Computed values

antifluorite diberyllium boride, (1 1 1) slab, t_film = 13.2 Å
functional: PET-OMat-S (machine-learned potential)
E_surf: 1.47 J/m^2

Mo2S5Se3W2 (space group P3m1), Sb_S defect (site 4 of 5), 1/15 substitution
functional: DFT (LDA)
remark: doubtful: it includes the strain energy of another functional's geometry
substitution energy E_sub: 2.83 eV

PtPdSi2 (space group Pmn21), (100) surface, 5.3 Å film
functional: DFT-PBEsol
electron work function: 4.77 eV

stishovite (silicon dioxide), Bi_Si defect, 1/8 substitution
functional: DFT-r2SCAN
a-axis length: 4.330 Å
lattice parameter c: 2.780 Å
average distance from the dopant site to its 6 nearest neighbors: 2.099 Å
lattice volume change on a per-atom basis: 11.38 %

GaIn3SSe3 (space group Cm), isolated sheet, 2L
functional: r2SCAN+D4
calculated direct gap Eg,dir: 1.546 eV

vacancy-ordered double perovskite Rb2SnCl6 (space group Fm-3m), (111) surface, 5.8 Å film
functional: DFT-r2SCAN
E_surf: 0.09 J/m^2

diamond-cubic Ge (space group Fd-3m), (001) surface, 5.8 Å film, hydrogen-capped
functional: DFT-HSE06
electron affinity χ: 3.04 eV

AlGa5N6 (space group P31m), (10-10) slab, t_film = 9.5 Å
functional: DFT-PBEsol
E_surf: 1.88 J/m^2

BrIPb (space group P3m1), isolated sheet, 3L
functional: DFT (LDA)
cleavage energy Ecl: 0.13 J/m^2

manganese bismuthide (space group P63/mmc), (11-20) slab, t_film = 4.1 Å
functional: DFT (LDA)
spin polarization near the Fermi level: -26.56 %
maximum local spin moment: 3.092 Bohr magnetons

trisodium vanadate (space group I-42m), (1 0 0) slab, t_film = 10.0 Å
functional: DFT-PBEsol
calculated direct gap Eg,dir: 2.787 eV

β-GaAlO3 (space group C2/m), (100) surface, 5.9 Å film
functional: vdW-DF
ionization potential (IP): 7.04 eV